At the ωB97M-V/SMD//B3LYP-D4 level, the aqueous oxidation of the Si-Si bond of SiF3-SiF3 (a cluster model of silicon) by peracetic acid (reactants plus 3 explicit H2O, etchant conc. 1 M, multistep oxidative route) (remark: this method missed its lab check) shows a Gibbs energy of the fourth intermediate relative to the separated reactants (with the bond whole, 25 °C) of -17.3 kJ/mol, a Gibbs energy of the fifth transition state relative to the separated reactants (2 Si-O bonds form, Si-Si breaks and O-O breaks, 25 °C) of -0.4 kJ/mol and a G_rel of the product complex (25 °C, reference: infinitely separated reactants) of -598.7 kJ mol⁻¹.

At the RPBE on r2SCAN geometries level, one impact of a neutral 50 eV Ne atom on surface-fluorinated monoclinic HfO₂(-111) (F areal density 18.3 nm⁻²) (perpendicular incidence, path 1.14 Å from F lying 1.0 Å above the top and 1.30 Å from Hf lying 0.5 Å below the top, slab temperature 0 K, at the time of largest force on the projectile) (remark: not checked against measurements; one trajectory, not a mean) shows a potential energy with respect to the substrate at rest and the projectile at infinite separation of 23.71 eV.

According to r2SCAN on r2SCAN+rVV10 geometries, a Ti atom (bonded to 4 O) of intact adsorbed Ti(OiPr)4 on bare Ru(0001) (coverage 0.63 per nm²) has a net Bader charge of the titanium atom in the ground state of 2.12 e, a net Bader charge of the core-ionized titanium atom, core-hole charge included of 1.77 e and a Bader electrons gained by the adsorbate upon core-hole creation (overestimates the charge transfer) of 1.13.

According to DFT-PBEsol, Mo migration by the interstitial mechanism in BN (F-43m) (path: the lowest for long-range travel, charge +2) (remark: a rival form or path lies close; not checked against measurements) has a migration volume ΔVm = ∂Em/∂P of -3.4 Å^3, a dE_m/dε for in-plane biaxial strain, (001) plane (ε > 0 in tension, min. over orientations) of 74 meV/%, a dE_m/dε for in-plane biaxial strain, (001) plane (ε > 0 in tension, max. over orientations) of 200 meV/%, a min. dE_m/dε over orientations (uniaxial stress ∥ [110], tensile ε > 0) of -24 meV/% and an upper limit over orientations of the slope of hopping barrier versus tensile strain, uniaxial loading along [110] of 220 meV/%.

According to optB88-vdW//rev-vdW-DF2, SiI adsorbed on Co/Si-terminated CoSi2(110) (remark: the same calculation in rev-vdW-DF2 missed its lab check) has a formation energy relative to SiH₄(g), HI(g) and H₂(g) of -1.63 eV.

At the PBEsol ΔSCF on r2SCAN+rVV10 geometries level, a C atom (bonded to 2 C and S, and to Co of the surface) of intact adsorbed PhSH on clean (0001) surface of cobalt (adsorbed at an areal density of 1.19/nm²) (remark: not checked against measurements; at best metastable, as a reacted form is lower) shows a core-level C 1s binding-energy shift (relative to C bonded to 2 C and S in gaseous PhSH, after adding the adsorbate-free surface's work function) of -1.18 eV.

According to r2SCAN on HSE06 geometries, Pb_Si in low quartz (O₂Si) (charge -1, spin 1/2, about C1 symmetry, nucleus: O with 1 Si at 1.59 Å and 1 Pb at 2.18 Å, 2.18 Å from the atom with the most spin) (remark: in a test radical the isotropic part was over 25% off the all-electron value) has an isotropic ¹⁷O hyperfine constant A_iso of -120 MHz and an A_dip(¹⁷O) (A∥ = A_iso + 2A_dip) of -41.4 MHz.

According to HSE06 (partly with r2SCAN force constants) + T-matrix, Sb_Si in 4H-CSi (#186) (4H polytype, +1 charge state at the silicon h site) (remark: not checked against measurements; the defect's scattering is probably a little low; a charged defect's resonance can depend on the cell's size; from a small supercell, whose images affect the defect strongly) has a f_res,min from the phonon scattering phase shifts, sharp or broad resonance of 5.1 THz.

At the PBEsol on r2SCAN geometries level, Li diffusion by exchange with a vacancy in hexagonal Pd₂Si (palladium silicide) (#189) (on the Pd sublattice, in a pair with one Pd vacancy) (remark: the same calculation in r2SCAN missed its lab check; the whole cell distorts, so it may depend on the cell's size) shows an activation energy for diffusion with a frozen-in vacancy concentration of 1.42 eV.

According to r2SCAN+rVV10, perovskite CaTiO3 with 1 Nd for Ca and 1 Al for Ti in 8 formula units (one quasi-random cell, stress-free, space group P1, pseudocubic axes a ≤ b ≤ c) (remark: not checked against measurements; the perovskite cell's tilts and polarity may come from its cation order) has an average bond angle at the anions bridging octahedra of 155.6 ° and a maximum absolute deviation of the lattice angles α, β, γ from 90° of 0.6 °.

At the r2SCAN on HSE06 geometries level, Ir_Si in zinc-blende GeSi (an ordered alloy, charge 0, spin 1/2, about C3v symmetry, nucleus: Si with 4 Ge at 2.40 Å, 6.9 Å from the atom with the most spin, mean of 3 alike) shows a net spin within the atom's Voronoi cell of 0.003 electrons.

According to r2SCAN+rVV10, polar orthorhombic (Pca21) Hf0.75Zr0.25O2 with Gd on 6.25% of the cation sites and compensating vacancies on 1.56% of the O sites (stress-free, one quasi-random Hf23Zr7Gd2O63 cell) (remark: not checked against measurements) has a lattice constant a of 5.260 angstrom, a unit-cell dimension along the b axis of 5.046 angstrom and a c-axis lattice parameter of 5.085 angstrom.